Computed values

[r2SCAN-L] Y₂Au [#62], Pd at the Au position, 1/8 substitution: density of states within about 0.4 eV of the Fermi level = 0.883 states/eV per atom
[HSE06 hybrid DFT] HfTi₃Mn₂ (1 1 0) surface [#123], t_film = 8.5 Å (remark: doubtful: a missing or small moment may come from starting with too little spin, or none): work function = 4.24 eV
[r2SCAN+SOC] α-ZrSi [Pnma], (110) surface, 6.6 Å film: surface energy = 1.87 J/m²
[r2SCAN+SOC] Ta₂AlC MAX phase, Hf at the Ta position, 1/16 substitution: density of states within about 0.4 eV of the Fermi level = 0.279 states/eV per atom
[r2SCAN+D3(BJ)] HgMg2Se2Te [P3m1]: hole mass (harmonic mean over directions) = 0.239 m_e
[r2SCAN meta-GGA] trirutile Ta₂VO₆, Ge at the O position (site 1 of 2), 1/24 substitution (remark: not the ground state): net spin moment of the cell = 12 μB, largest spin moment on one atom = 2.295 μB
[HSE06 hybrid DFT] MgTi₂Pt₂ (1 0 0) surface [#127], t_film = 3.8 Å: density of states within about 0.2 eV of the Fermi level = 0.814 states/eV per atom
[HSE06 hybrid DFT] Ta2Nb5, (0001) film, about 13 Å thick ({111} on the underlying cubic axes), with Ti for the outermost Ta: work function = 3.50 eV
[DFT (PBEsol)] PdAu₂Sn₆, (100) film, thickness ≈ 10 Å, indices referred to the ordered cell: lattice constant a = 4.862 Å, lattice constant b = 9.393 Å, mean distance to the nearest neighbour = 2.746 Å, height between the outermost atoms = 9.472 Å
[SevenNet-l3i5 (machine-learned potential)] PdSi7O16 [P1], far pair (remark: doubtful: the cells may differ in a second way, such as a distortion that only some of them made, so their differences needn't come from the stated change): interaction energy of the pair (negative for attraction) = -0.021 eV
[r2SCAN meta-GGA] HfTaVC₂ [#160], neutral vacant Hf site, pure-element reservoirs, 35-atom supercell: formation energy = 5.27 eV
[PET-OMat-S (machine-learned potential)] Mg₅Ag₆Al [#12], Ga at the Mg position (site 3 of 3), 1/10 substitution: substitution energy = 0.44 eV